DFT results

ωB97M-V/C-PCM//B3LYP-D4 with no outer waters and a literature proton hydration energy gives the aqueous equilibrium [Hf(C4H4O6)(H2O)6]²⁺ ⇌ [Hf(C4H3O6)(H2O)5]⁺ + H2O + H⁺ (ligand, in any protonation state: L-tartrate) (remark: the same calculation in ωB97M-V/SMD missed its lab check) a −log₁₀ Ka (T = 25 °C) of -9.2.

r2SCAN meta-GGA predicts that an O atom (bonded to 2 In and 2 Zn; 2.87 Å from the defect) at an O vacancy holding one H (charge -1; as H on metal; the missing O was bonded to 3 In; nearest metals In at 1.9 Å, In at 2.2 Å, In at 2.2 Å, Zn at 3.5 Å and Zn at 3.5 Å) in amorphous In-Ga-Zn oxide (In:Ga:Zn = 3:1:2) (remark: not checked against measurements; a learned potential made the glass; it may ionize in a larger cell; metals trap two of the electrons, and in HSE06 such forms are almost never as stable as charge +1; includes a lasting rearrangement of the glass; without the cell's charged background, about 0.2 eV higher per unit of positive charge; with the core hole its sign may differ) has an initial-state O 1s core-level binding energy shift relative to the O average in the defect-free film of -0.15 eV and an O 1s binding energy shift without final-state effects, relative to the same atom in the absence of the defect of 0.05 eV.

PBEsol on r²SCAN geometries predicts that interstitial Hf in amorphous Ru₇₂B₂₈ (initially placed in the largest voids and relaxed, averaged over sites) (remark: not checked against measurements; a learned potential made the glass) has a solution energy referenced to bulk Hf of -0.61 eV and a solution energy at the saddle point of the lowest-barrier hop, relative to bulk Hf of 1.42 eV.

r²SCAN+rVV10 predicts that the ligand transfer F* + Si(CH3)3(NMe2) → NMe2* + SiF(CH3)3, which hands NMe2 to a top Hf atom (originally bonded to 6 F) on HfF₄ surface with (100) orientation (in-plane supercell area: 1.52 nm2) has a ΔZPE of activation from the adsorbed state of -0.03 eV, a ZPE correction to ETS (referenced to separated reactants) of -0.01 eV, a zero-point correction to the adsorption energy before reaction of 0.01 eV and a ΔZPE of reaction (separated reactants → separated products) of 0.01 eV.

r²SCAN on r²SCAN+rVV10 geometries predicts that one N2 molecule in Y₂O₃ in non-crystalline form (at one cell's bottleneck, in a ring of 4 Y and 4 O atoms, centred 1.6 Å from the nearest atom of the undisturbed glass, closest contact N to O 2.19 Å) (remark: not checked against measurements; a learned potential made the glass; bonds of the glass change; the gas is partly an ion, which semilocal DFT favours; a lower path may be missing) has a gas permeation barrier, taken as the maximum insertion energy along the easiest path through the glass with respect to the free gas of 3.63 eV and a bottleneck energy of the easiest diffusion path through the glass, relative to the most stable site of 2.33 eV.

r2SCAN meta-GGA gives an ordered alloy with Pt on 1 of 16 Cu sites in Cu (Fm-3m) (neutral Cu15Pt cell of symmetry Im-3m, in tension along [110], other stresses relaxed) a volumetric strain at a tensile strain of 10% of 1.5 %.

r2SCAN meta-GGA gives an O atom (bonded to 3 In and 1 Zn at 2.00 to 2.22 Å) in amorphous indium zinc oxide with an atomic In:Zn ratio of 5:1 (undefected host, quenched structure no. 7) (remark: such values missed their lab check; a learned potential made the glass) a ¹⁷O C_Q of 1.48 MHz and an electric-field-gradient (EFG) asymmetry η of 0.48.

r2SCAN meta-GGA predicts that vacant O site near the junction of Al₂O₃ with the (001) surface of Si (1.4 Å into the amorphous Al2O3 from interface 1, the upper (001) face of Si against Al2O3, total charge 0, reaction: the O vacancy + H2 → 2 H on its cations) (remark: one path at one site in one model; may include a change elsewhere in the stack; only H's modes are counted; not checked against measurements) has a zero-point energy contribution to the forward reaction barrier for hydrogen (¹H) of 0.014 eV, a ΔZPE of the forward barrier for D of 0.010 eV, a change in reverse barrier height due to zero-point energy, H case of -0.068 eV, a change in reverse barrier height due to zero-point energy, D case of -0.048 eV, a zero-point energy contribution to ΔE of reaction, with hydrogen of 0.083 eV and a ΔZPE of reaction for D of 0.058 eV.

HSE06 on r²SCAN+rVV10 geometries predicts that a free-standing ZrO₂ slab (parent phase: polar orthorhombic Pca21, orientation: (011), cation layers: 8) (P ∥ c, 1 × (O → NH) per face, 38 Å² cell) (remark: not checked against measurements) has a bulk energy difference ΔE, parent phase minus monoclinic (P21/c) phase of 62.7 meV per cation.

r2SCAN meta-GGA gives vacancy-mediated migration of calcium in cubic Ta (Im3̄m) (substitutional on the Ta site, paired with V_Ta) a net Bader charge of the Ca atom in the transition state of 1.13 e, a μ(Ca) at the transition state of 0 Bohr magnetons, a transition-state relaxation volume of 0.8 Å³ and a minimum Ca-Ta distance at the transition state of 2.93 Å.

harmonic transition-state theory on RPBE//rev-vdW-DF2 predicts that the reaction Al(Me-amd)Cl* → Al(Me-amd)* + Cl* on Al/Cu-terminated θ-CuAl2(101) (Me-amd: N,N'-dimethylacetamidinate) has a log10 of the forward rate constant in s⁻¹ at 200 °C of 11.3, a log10 of the forward rate constant in s⁻¹ at 300 °C of 11.5, a log10 of the forward rate constant in s⁻¹ at 400 °C of 11.7 and a base-10 logarithm of the per-site reverse rate constant in s⁻¹ at 300 °C and unit coverages of 13.1.

rev-vdW-DF2 gives the band of the antisymmetric deformation of CH3 bonded to C (mixed with the scissor of CH2 bonded to C and N; 13 modes per cell) at the reacting site after the step O-H* + Hf(NEt2)4 → O-Hf(NEt2)3* + HNEt2 on α-cristobalite SiO₂(101) surface with 4.9 single silanol groups per nm² (slab model with a cell area of 1.6 nm²) (remark: not checked against measurements; the product may have lower forms) an IR band intensity per simulation cell (electric field along the surface normal) of 12 km/mol.

ωB97X-D3(BJ) predicts that the transition state of the gas-phase ligand exchange NiCl2 + Si(CH3)3(N(CH3)2) → Ni(N(CH3)2)Cl + SiCl(CH3)3 (triplet path) has a length of the developing silicon–chlorine bond of 2.25 Å and a Mayer's bond order for the nascent silicon-chlorine bond of 0.73.

optB88-vdW//rev-vdW-DF2 predicts that the reaction AlH3(N(CH3)3)* → AlH2(N(CH3)3)* + H* on Al-terminated Al3Ta(110) precovered with 7.2 Cl per nm² (periodic surface cell of 1.4 square nanometres) (remark: the same calculation in rev-vdW-DF2 missed its lab check on clean surfaces' barriers; the layer has a lower arrangement that the search missed; the surface itself rearranges; may include a further rebuilding of the surface; the clean surface's value is doubtful) has a change in apparent activation energy relative to the clean surface, both measured from the gas phase of -0.13 eV.

r²SCAN+rVV10//rev-vdW-DF2 predicts that CO on Ir(211) in the presence of 9.1 nm⁻² of preadsorbed CO (periodic surface cell of 1.09 square nanometres) (remark: the same calculation in rev-vdW-DF2 missed its lab check on clean surfaces) has an adsorption energy, with more negative values meaning stronger binding of -1.87 eV and a weakening of adsorption relative to the clean surface (positive if weaker) of 0.85 eV.

PW6B95-D3(BJ)//ωB97X-D3(BJ) gives the product complex of the gas-phase protolysis Rh(CH2CHCHCH2)Cp + CH3OH → Rh(CH2CHCHCH2)(CH3O) + CpH (singlet) (remark: not checked against measurements) an enthalpy at 298 K with respect to the infinitely separated reactants of 100.8 kJ/mol.

rev-vdW-DF2//r²SCAN+rVV10 predicts that the reaction O-H* + SiH2Me2 → O-SiHMe2* + H2 (first ligand exchange) on hydroxylated monoclinic HfO2(-111), with 2.3 terminal OH and 2.3 bridging OH per nm² (1.31 nm² cell) (remark: not checked against measurements) has a reactant Ead (negative for exothermic adsorption) of -0.64 eV and an E(separated products) − E(separated reactants) at the best site found of -1.35 eV.

HISS predicts that a regular As-As bond with added NH near the interface of Al2O3 on As-terminated GaAs(001) (1.0 Å below the upper Al₂O₃/As-terminated GaAs(001) interface (interface 1), in the GaAs) (remark: one site in one model; a lower structure may be missing; the passivant doesn't stay bonded at the defect; includes a wider rearrangement of the stack; not checked against measurements) has a passivation energy relative to molecular N₂ and H₂, EF at GaAs mid-gap, negative when exothermic of -1.33 eV and a passivation reaction energy (negative if exothermic) from NH3, releasing H2 (Fermi level at mid-gap of GaAs) of -0.10 eV.

r2SCAN meta-GGA predicts that an O atom (bonded to 2 In and 2 Ga at 2.00 to 2.36 Å) in amorphous indium gallium oxide with an atomic In:Ga ratio of 1:2 (undefected host, quenched structure no. 8) (remark: such values missed their lab check; a learned potential made the glass) has a ¹⁷O C_Q of -2.82 MHz and an electric-field-gradient (EFG) asymmetry η of 0.35.

harmonic transition-state theory on r²SCAN+rVV10//rev-vdW-DF2 predicts that the elementary step ScI₂(ads) + H(ads) → ScI(ads) + HI(ads) on ScSi(010) (Sc/Si termination, axes c < a < b) (remark: the same calculation in rev-vdW-DF2 missed its lab check on barriers; close to its periodic image, so may depend on the cell's size; a lower minimum lies just before the saddle; no saddle, and the path may rise further) has a log₁₀(k1/s⁻¹), forward step, per site with θ = 1 for each adsorbed reactant, T = 200 °C of -21.4, a log₁₀(k1/s⁻¹), forward step, per site with θ = 1 for each adsorbed reactant, T = 300 °C of -15.2 and a log₁₀(k1/s⁻¹), forward step, per site with θ = 1 for each adsorbed reactant, T = 400 °C of -10.8.

PBE0-D3(BJ)/SMD//B3LYP-D4 gives the oxidative attack of Cl₂ on the In–As bond of the In(OH)₂(H₂O)–AsH₂ cluster model of InAs in water (explicit solvation by 3 extra H2O, etchant conc. 1 M, nonconcerted oxidation, alternate mechanism to the lowest found) (remark: this method missed its lab check; rough, as a constrained structure stands in for a saddle; the metal has fewer neighbors than in many solids, so may react far more easily than its film; the metal may hold too few waters; ωB97M-V's barriers on metals are below measured ones) a Gibbs free energy of activation ΔG‡ at 25 °C for the greatest climb from the reactants or any previously reached minimum of 24.5 kJ/mol.

DD-RSH-CAM + a hydrogenic model with r²SCAN's band mass predicts that phosphorus replacing lead (P_Pb) in galena (PbS) (Fm3̄m) (remark: spin-orbit coupling matters here, and is left out; this method missed its lab check) has a (+/0) defect level above the top of the valence band of 0.59 eV and a (+/0) defect level below the bottom of the conduction band of 0.00 eV.

optB88-vdW//rev-vdW-DF2 predicts that SiCl2 adsorbed on Si-terminated HfSi(210) (axes b < c < a) (remark: the same calculation in rev-vdW-DF2 missed its lab check) has an adsorption energy, with more negative values meaning stronger binding of -2.62 eV and a formation energy relative to HCl(g), SiH₄(g) and H₂(g) of -2.87 eV.

optB86b-vdW predicts that a parallel bilayer of H-WTe2 on PtS2 midway between AbC AbA and AbC BcB stacking (sites labeled bottom to top, uppercase for anions and lowercase for cations, strained to the same lattice parameter) (remark: not checked against measurements; sensitive to the choice of valence shells) has an energy relative to AbC AbA stacking of 13.46 meV per unit cell and a vdW gap d_vdW (atomic plane to atomic plane) of 3.276 Å.

r2SCAN meta-GGA predicts that an In atom (with a share of the trapped electrons; neighbours O at 2.16, 2.19, 2.24 and 2.24 Å; nearest metal In at 3.16 Å; 1.96 Å from the defect) at an O vacancy holding one H (charge -1; as H on metal; the missing O was bonded to 3 In and 1 Zn; nearest metals In at 2.0 Å, In at 2.0 Å, Zn at 2.3 Å, In at 2.7 Å and Zn at 3.2 Å) in amorphous oxide with a metal composition of In:Ga:Zn = 4:2:3 (remark: a learned potential made the glass; it may ionize in a larger cell; metals trap two of the electrons, and in HSE06 such forms are almost never as stable as charge +1) has a change in s-orbital occupation in the atomic sphere relative to the same atom in the defect-free structure of 0.13.

transition-state theory with Eckart tunneling on r²SCAN-D4//ωB97X-D3(BJ) gives the gas-phase ligand exchange WH2Cp2 + Al(N(CH3)2)3 → WH(N(CH3)2)Cp2 + AlH(N(CH3)2)2 (remark: not checked against measurements) a base-10 logarithm of the limiting high-pressure rate constant k∞ in cm³ molecule⁻¹ s⁻¹ at 100 °C of -31.1, a base-10 logarithm of the limiting high-pressure rate constant k∞ in cm³ molecule⁻¹ s⁻¹ at 200 °C of -28.1, a base-10 logarithm of the limiting high-pressure rate constant k∞ in cm³ molecule⁻¹ s⁻¹ at 300 °C of -26.1 and a base-10 logarithm of the limiting high-pressure rate constant k∞ in cm³ molecule⁻¹ s⁻¹ at 400 °C of -24.6.

r2SCAN meta-GGA predicts that an In atom (bonded to 5 O at 2.10 to 2.18 Å) in amorphous In-Ga-Zn oxide (In:Ga:Zn = 4:1:1) (defect-free, quenched sample 5) (remark: such values missed their lab check, which had only other elements; a learned potential made the glass) has a C_Q(¹¹⁵In) of -164 MHz and an electric-field-gradient (EFG) asymmetry η of 0.89.

rev-vdW-DF2 predicts that an ordered monolayer of the phosphonic acid C18H39O3P (R-PO(OH)2 → RPO3H* + ½ H2, R = octadecyl) on bare Al(111) substrate (molecular coverage 3.63 nm⁻², 1 per periodic cell) (remark: this kind of calculation missed its lab check) has a d_SAM (top uncoated-surface atom to top adsorbate atom, excl. H) of 17.5 Å.

DFT-LDA predicts that the polar Pca2₁ phase of HfO₂ doped with N on 3.12% of anion sites and compensated by vacancies on 1.56% of O sites (film orientation: (001), biaxial strain: -2%, cell: Hf₃₂O₆₁N₂, single domain, long axis: 1, polarization direction (fluorite reference): 3) (remark: not checked against measurements) has a stiffness matrix element C44 of 92 GPa, a stiffness matrix element C55 of 105 GPa and a stiffness matrix element C66 of 147 GPa.

r2SCAN meta-GGA predicts that an H atom (of a hydroxyl; nearest O at 0.979 and 1.89 Å; its O has In at 2.19 Å (which has 6 O), In at 2.34 Å (6 O), In at 2.49 Å (6 O)) at interstitial H (charge +1; as a hydroxyl; nearest metals In at 2.5 Å, In at 2.7 Å, In at 2.7 Å, In at 2.8 Å and In at 2.9 Å) in amorphous In-Ga oxide (In:Ga = 2:1) (remark: such values missed their lab check, which had only other elements; a learned potential made the glass) has a ²H quadrupolar coupling constant (C_Q) of 0.251 MHz and an electric-field-gradient (EFG) asymmetry η of 0.05.

transition-state theory on HSE06-D3(BJ)//r²SCAN+rVV10 predicts that the etch step (*Ge)2(*GeH)GeH + H2O(g) → (*Ge)2GeH(OH) + *GeH2 (H2O breaking the Ge-Ge dimer bond) on Ge(100)-(2×1), with one H on each dimer atom (1.28 nm² cell) (remark: r2SCAN+rVV10 missed its lab check on barriers) has a decadic logarithm of the barrier-crossing rate constant in s⁻¹ from the adsorbed state at 25 °C of -11.8 and a decadic logarithm of the barrier-crossing rate constant in s⁻¹ from the adsorbed state at 250 °C of -1.7.

r²SCAN+rVV10 predicts that a Cl atom (in Cl4W; bonded to W; accepting 2 H bonds from O; one of 4 alike) of the adsorbed product of the step O-H* + WCl5 → O-WCl4* + HCl on hydroxylated α-Al2O3(0001), with 15.3 bridging OH per nm² (coverage 0.73 per nm²) (remark: the product may have lower forms) has a Cl-W bond distance of 2.35 Å, a shortest H-bond length H···A (accepted from O) of 2.28 Å and a height along the surface normal, measured from the adsorbate-free slab's topmost heavy atom of 2.9 Å.